SrMg<sub>2</sub>Pt<sub>2</sub> (space group No. 139) | DFT-r2SCAN | principal component of the electric field gradient at the platinum site -19.8 ×10²¹ V/m² | quadrupole asymmetry parameter for platinum 0.00